- Pt (Fm-3m, No. 225), S adatom on the (111) surface, unreconstructed, with the B step (close-packed, with a triangular microfacet), on the vicinal (332) surface with terraces 12.8 Å wide, one S per 8.3 Å of step, with S at the step, bonded to 1 Pt of the step's edge: PBEsol (remark: not checked against measurements; on a coarse k-mesh; may be a saddle) relative energy ΔE with respect to the preferred site at the step 2.13 eV
- Mo (Im-3m), adsorbed atomic F on the (110) surface, unreconstructed, with the step along [1-11], on the vicinal (5 4 -1) surface with terraces 11.5 Å wide, one F per 8.1 Å of step, with F at the step, bonded to 1 Mo of the step's edge: PBEsol (remark: not checked against measurements; on a coarse k-mesh; may be a saddle) relative energy ΔE with respect to the preferred site at the step 0.45 eV